* WMo4S4Se6, As_S defect (site 4 of 4) in a sheet, 25% As: TASK (remark: doubtful) total spin magnetic moment of the cell 0.091 μ_B, maximum local spin moment 0.027 μ_B
* In7GaTe3Se5 (P3m1), Te_In (q = 0) defect (site 2 of 7), 48-atom cell: r²SCAN+rVV10 total spin magnetic moment of the cell 1 μ_B, maximum local spin moment 0.356 μ_B
* triclinic copper tungstate, Ag_W defect, 1 in 4: r2SCAN (remark: not the ground state; doubtful: two programs disagree under PBEsol) total spin magnetic moment of the cell 3.008 μ_B
* Cd5ZnS5Te (P3m1), Ga_Cd defect (site 1 of 5), 1 in 20: r2SCAN (remark: doubtful: the moment doesn't fit the electron count, so bands are partly filled on this k-mesh) total spin magnetic moment of the cell 0.556 μ_B, maximum local spin moment 0.071 μ_B
* Ga7P4Sb3 (Cm), neutral Sb vacancy (site 2 of 3), 42-atom cell: r2SCAN (remark: doubtful: the moment doesn't fit the electron count, so bands are partly filled on this k-mesh) total spin magnetic moment of the cell 0.806 μ_B, maximum local spin moment 0.091 μ_B
* MgZn2S2Se (Cm), neutral Mg vacancy, 36-atom cell: PBEsol (remark: doubtful: the moment doesn't fit the electron count, so bands are partly filled on this k-mesh) total spin magnetic moment of the cell 1.298 μ_B, maximum local spin moment 0.204 μ_B
* hexagonal yttria (P-3m1), Er_Y defect, 1 in 12: PBEsol total spin magnetic moment of the cell 3 μ_B, maximum local spin moment 2.872 μ_B
* K2MgC2O6 (R-3m), Ag substituting for Mg, 1 in 4: WC (remark: doubtful: the moment doesn't fit the electron count, so bands are partly filled on this k-mesh) total spin magnetic moment of the cell 0.749 μ_B, maximum local spin moment 0.251 μ_B
* rhombohedral lithium niobate (R3c), Pd_Nb defect, 1 in 8: PBEsol+U total spin magnetic moment of the cell 0.999 μ_B, maximum local spin moment 0.248 μ_B
* Al5P4Sb (I-4), P_i (q = 0) defect, 40-atom cell: rMS-RPBEl total spin magnetic moment of the cell 1 μ_B, maximum local spin moment 0.252 μ_B
* Ba4O3 (P-43m), As_O defect, 1 in 12: HSE06 (remark: doubtful: the k-mesh, or the interpolation on it, may be too coarse) total spin magnetic moment of the cell 0.251 μ_B, maximum local spin moment 0.011 μ_B
* RhCo3 (P63/mmc), C_i (q = 0) defect, 24-atom cell: r²SCAN+rVV10 (remark: doubtful) total spin magnetic moment of the cell 37.96 μ_B
* zinc aluminum telluride (P-42m), Ni_Al defect, 1 in 8: mTASK total spin magnetic moment of the cell 3 μ_B, maximum local spin moment 1.430 μ_B
* SrTiP2O8 (C2/c), Si_P defect, 1 in 8: r²SCAN+D3(BJ)-ATM total spin magnetic moment of the cell 1 μ_B, maximum local spin moment 0.659 μ_B
* Ga2Si2O7 (C2/m), Zn_Ga defect, 1 in 8: r2SCAN total spin magnetic moment of the cell 1 μ_B, maximum local spin moment 0.090 μ_B
* ScAgV2O7 (C2), Mo_V defect, 1 in 6: WC total spin magnetic moment of the cell 1 μ_B, maximum local spin moment 0.573 μ_B
* wolframite-type MgWO4 (P2/c), As substituting for O (next to 1 W), 1 in 16: r2SCAN total spin magnetic moment of the cell 1 μ_B
* KNbO3 (Pm), Rh substituting for Nb, 1 in 6: LDA total spin magnetic moment of the cell 2 μ_B, maximum local spin moment 0.892 μ_B
* EuFCl (P4/nmm), Se_Cl defect, 1 in 8: PBEsol total spin magnetic moment of the cell 55 μ_B, maximum local spin moment 6.705 μ_B
* MgZnGa4O8 (C2/m), V_Ga (q = 0) defect (4-fold site), 28-atom cell: PBEsol total spin magnetic moment of the cell 3 μ_B, maximum local spin moment 0.578 μ_B
* PtNiC6N6 (Fm-3m), neutral C-on-N antisite, 28-atom cell: PBEsol+SOC total spin magnetic moment of the cell 3 μ_B, maximum local spin moment 1.572 μ_B, largest single-atom μ_orb (magnitude) 0.114 μ_B
* SiSSe (C2/m), As substituting for S, 10% As: rVV10 total spin magnetic moment of the cell 1 μ_B, maximum local spin moment 0.350 μ_B
* scheelite-type scandium vanadate, Se_V defect, 1 in 8: r²SCAN+rVV10 total spin magnetic moment of the cell 1 μ_B, maximum local spin moment 0.743 μ_B
* Ga3NAs2 (Pmm2), V_N (q = 0) defect, 24-atom cell: LDA (remark: doubtful) total spin magnetic moment of the cell 0.306 μ_B, maximum local spin moment 0.024 μ_B
* HfSnS3Se (P3m1), P substituting for S (site 4 of 6), 1 in 18: r2SCAN total spin magnetic moment of the cell 1 μ_B, maximum local spin moment 0.454 μ_B
* Sr3LaTa2Fe2O12 (P1), F_O defect (site 3 of 12), 4.17% F: HSE12s total spin magnetic moment of the cell 17 μ_B, maximum local spin moment 4.310 μ_B
* Cs2LaLuS4 (P-3m1), Hf_La defect, 1 in 4: r²SCAN+rVV10 (remark: doubtful) total spin magnetic moment of the cell 0.333 μ_B, maximum local spin moment 0.059 μ_B
* Rb3FeO3 (C2/m), In_Fe defect, 1 in 4: PBEsol total spin magnetic moment of the cell 5 μ_B, maximum local spin moment 3.516 μ_B
* Y2HfO5 (C2/c), In_Hf defect, 1 in 4: r2SCAN total spin magnetic moment of the cell 1 μ_B, maximum local spin moment 0.120 μ_B
* alpha-GeSe (Pnma), Nb substituting for Ge, 12.5% Nb: PBEsol+SOC (remark: doubtful) total spin magnetic moment of the cell 0.433 μ_B, maximum local spin moment 0.247 μ_B, largest single-atom μ_orb (magnitude) 0.007 μ_B
* ramsdellite titanium dioxide, In_Ti defect, 1 in 8: r²SCAN+rVV10 total spin magnetic moment of the cell 0.958 μ_B, maximum local spin moment 0.152 μ_B
* USbTe (P4/nmm), Hf_U defect, 1 in 8: HSE06 total spin magnetic moment of the cell 20.42 μ_B, maximum local spin moment 2.783 μ_B